KNbO<sub>3</sub> (perovskite), (001)-oriented film under -2% biaxial strain, space group P4mm, pseudocubic setting with a ≤ b; r²SCAN+rVV10 (remark: not checked against measurements); polar displacement parallel to a averaged over niobium sites: 0.000 Å; average polar shift of Nb in the b direction: 0.000 Å; c component of the average Nb polar displacement: 0.207 Å